Within r2SCAN, PtSnO4 (P2/m, #10) is found to have a magnetic moment per atom of 0.00 μB per atom.